Calculated properties

magnesium scandium silicide (MgScSi2) [P4/mmm] / HISS / C13 54.78 GPa / C33 215.7 GPa / C44 35.99 GPa / ν_VRH 0.302 / longitudinal acoustic velocity (polycrystalline average) 6.712 km/s / aggregate shear-wave velocity VS 3.571 km/s